Calculated properties

1. monoclinic SnSi2Ge3 in No. 4, Bi-for-Sn substitution (BiSn), 1/4 substitution: DFT (r2SCAN) lattice constant a 5.795 Å, cell parameter along the b axis 5.779 Å, lattice constant c 8.990 Å, average distance from the impurity site to the 4 nearest atoms 2.741 Å, lattice volume change on a per-atom basis 1.244 %
2. YIr2P2 in P4/nmm, (100) surface, 8.2 Å film: hybrid DFT (HSE06) near-Fermi-level density of states (DOS, window half-width ≈ 0.2 eV) 0.228 states/eV per atom
3. hexagonal rubidium nickel tribromide in No. 194, neutral F interstitial (F_i), supercell size: 30 atoms: WC (remark: not the ground state) theoretical largest gap near EF 0.364 eV, theoretical HOMO-LUMO gap 0.000 eV
4. BaMnGa3 in P4/mmm, Al substituting for Ga, 1 in 18: MACE-MPA-0 (machine-learned potential) energy of substitution 0.27 eV